First-principles data

| crystal | symmetry | system | theory | remark | result | observed |
|---|---|---|---|---|---|---|
| rhombohedral KNbO3 | R3m | - | r²SCAN | - | density 4.60 g/cm³; energy above competing phases -65 meV/atom; cohesive energy 5.92 eV/atom | KNbO3 (orthorhombic, Amm2): density = 4.621 g/cm³ (single crystal) |
| ZrRhGe | Pnma | - | r2SCAN+rVV10 | - | magnetic moment 0.0 μB/atom | - |
| Y4AgSe3 | R-3m | - | r²SCAN | - | formation energy -1.6 eV/atom | - |
| K4OI2 | I4/mmm | - | r²SCAN | - | formation energy -1.5 eV/atom | - |
| RbYS4 | P4/nbm | (001)-oriented surface | r2SCAN+rVV10 | - | ionization potential 0.9 eV | - |
| FeGa8Si7O28 | P1 | - | r²SCAN | - | density 4.27 g/cm³; energy above competing phases 59 meV/atom; cohesive energy 5.60 eV/atom | - |
| TiMn2Al5 | I4/mmm | - | r²SCAN | - | formation energy -0.4 eV/atom | - |
| InAl2N3 | Cmc2_1 | titanium dopant on an indium site | the study of a defect in HSE06 (with r2SCAN's lattice and size correction) | - | defect's donor level by HSE06, below the conduction-band bottom 0.52 eV; defect's deepest level by HSE06, from the nearer band edge 0.52 eV | - |
| Tm3RuZn2 | P4/mmm | - | r²SCAN | - | volume 20 Å³/atom | - |
| In2(CN2)3 | R-3c | - | r²SCAN | - | depth of the self-trapped hole's level 1.03 eV; hole self-trapping energy 0.27 eV | - |
| Mg28HgCd2ZnO32 | I4/mmm | - | r2SCANh | - | magnetic moment 0.0 μB/atom | - |
| Cs2CaH4 | I4/mmm | - | r2SCAN+U, at the ground state's structure | - | estimated depth of Ce³⁺'s 5d level below the conduction band 1.78 eV | - |
| K2TeSe2 | Cmc2_1 | - | r2SCAN+rVV10 | - | volume 31 Å³/atom | - |
| α-Cu3V2O8 | P-1 | (001) surface | r2SCAN+U+rVV10 | - | ionization potential 7.3 eV | - |
| Ta2SiC | P6_3/mmc | dilute solid solution of hafnium | r²SCAN | - | heat of solution of Hf -1.45 eV; heat of solution of Hf at saturation 0.43 eV; change of volume by one atom of Hf 2.7 Å³ | - |
| TiTa2Nb2 | I4/mmm | (110)-oriented surface | r²SCAN | on (110), N next to Nb and Ti, H to Nb, Ta and Ti | energy of NH3's fragments side by side in r2SCAN -2.76 eV | - |